Computed values

We ran transition-state theory on optB88-vdW//r2SCAN+rVV10 on H2 adsorbed on a full inhibitor layer of 2,2,6,6-tetramethyl-3,5-heptanedione (enol) (bound by Hthd + OH* → C11H19O2* + H2O; 1.4 per nm²) on a-SiO₂ slab with 4.1 surface OH per nm² (1.45 nm² surface unit cell, gas-phase pressure of 10 Pa) (remark: r2SCAN+rVV10 missed its lab check on layers' densities and losses; one patch of a glass that a learned potential made; the reference surface relaxed to a lower form; the slab has a lower form) and found that its log10 of the equilibrium fractional coverage by the intact molecule at 250 °C, ignoring reactions is -8.3.

When (cyclopentadienyl)tris(dimethylamido)hafnium adsorbed on a full inhibitor layer of N,N-dimethylaniline (bound by PhNMe2 → C8H10N* + ½ H2; 2.0 per nm²), less one molecule per cell, on bare W(110) (1.48 nm² cell, gas at 10 Pa) is calculated with transition-state theory on optB88-vdW//r2SCAN+rVV10 (remark: not checked against measurements; with estimated vibrations), the log10 of the equilibrium fractional coverage by the intact molecule at 250 °C, ignoring reactions is -2.2.

We ran transition-state theory on optB88-vdW//r2SCAN+rVV10 on H2 adsorbed on amorphous Si3N4 with 4.3 NH2 and 4.3 NH per nm², carrying the product of N-H* + RuCp2 → N-Ru(C5H5)* + CpH (1.16 nm² cell, gas at 10 Pa) (remark: not checked against measurements; one patch of a glass that a learned potential made; the reference surface relaxed to a lower form; the slab has a lower form) and found that its log10 of the equilibrium fractional coverage by the intact molecule at 250 °C, ignoring reactions is -8.0.